{"formula": "CH3 adsorbed on Co/Si-terminated CoSi(100) precovered with 3.4 CH2CHCH2 per nm²", "case": "1.17 nm² cell", "xc": "rev-vdW-DF2", "nearest surface Co distance from adsorbate C [Å]": 2.00, "d_C–H of the adsorbed species [Å]": 1.10}